First-principles data

r2SCAN+D4 gives La₂O₂Se (#12) a ΔH_f of -3.41 eV/atom.

r2SCAN+U predicts that CrV₂O₆ (chromium vanadium oxide) (#102) has a ΔH_f of -2.36 eV/atom.

r²SCAN predicts that ScNbO₄ (scandium niobium oxide) (#30) (non-spin-polarized) has a ΔH_f of -3.35 eV/atom.

r²SCAN predicts that RbCuF₄ (rubidium copper fluoride) (#127) has a ΔH_f of -2.20 eV/atom.

r2SCAN+U+rVV10 predicts that Y₇CoI₁₂ (yttrium cobalt iodide) (#148) has a ΔH_f of -1.35 eV/atom.

r2SCAN+U predicts that NiCoF₅ (nickel cobalt fluoride) (#5) has a ΔH_f of -2.17 eV/atom.

r²SCAN gives La₂Cu₆Zn₁₁ intermetallic (#166) a ΔH_f of -0.23 eV/atom.

r²SCAN predicts that NaAu₃Ga intermetallic (#31) (non-spin-polarized) has a ΔH_f of -0.26 eV/atom.

r2SCAN+rVV10 gives Rb₂TiO₃ (rubidium titanium oxide) (#63) a ΔH_f of -2.68 eV/atom.

GGA-PBE gives LaPt2O4 (I41/a) a ΔH_f of -1.59 eV/atom.

GGA-PBE gives Ti₃Pd₂In₃ intermetallic (#189) a ΔH_f of -0.38 eV/atom.

r2SCANh gives tetragonal double perovskite CdO₆Sr₂W a ΔH_f of -2.60 eV/atom.

r²SCAN gives Y₂CoAl₄Si₂ (yttrium cobalt aluminum silicide) (#139) a ΔH_f of -0.64 eV/atom.

r2SCAN+rVV10 predicts that Cs₂CaBr₄ (cesium calcium bromide) (#139) has a ΔH_f of -2.19 eV/atom.

r²SCAN predicts that HgF₂ (mercury fluoride) (#64) has a ΔH_f of -1.57 eV/atom. When HgF2 (cubic, Fm-3m) is measured, the formation enthalpy is -422.6 kJ/mol (298 K).

r2SCAN+D4 gives LuO(OH) (Pnma) a ΔH_f of -2.86 eV/atom.